Calculated properties

When Cu2BiInSe4 [I-42m] is calculated with HSE06, the V/N is 26.6 Å³/atom.

We ran LDA on VPtS4 [Cm] (spins up-up-down) and found that its magnetic moment per atom is 0.02 μ_B/atom.